Calculations on the reaction La-O + NH3 → La-NH2 + H-O of one molecule with one La-O bond in amorphous La2O3 (at one 2.36 Å bond picked as typical, with the attacked La bonded to 6 O, and the leaving O to 4 La at angles of 100°, 120° and 133° to the bond) with r2SCAN+rVV10 (remark: not checked against measurements; a learned potential made the glass; other bonds change too; the search is unsure in glasses with a metal) yield a pre-reactive complex energy relative to the separated reactants (free molecule and empty glass) of 0.23 eV.

Calculations on F-43m InSb containing 9.0×10²⁰ cm⁻³ of Si_In defects (6.25% of In sites) (periodically arranged neutral impurities, cell dimensions from r2SCAN+rVV10 for the undoped crystal, no spin-orbit interaction) with TASK on r2SCAN geometries (remark: not checked against measurements) yield a dopant-induced VB edge shift (host-core reference) of -0.099 eV, a remaining spectral weight at the top of the valence band of 96 %, a proportion of the VBM wavefunction residing on Si of 0.5 %, a change in CBM energy due to doping, with the host atom cores as reference of -0.270 eV, a Bloch spectral weight of the CB edge of 93 % and a Si-projected weight of the conduction-band edge of 4.6 %.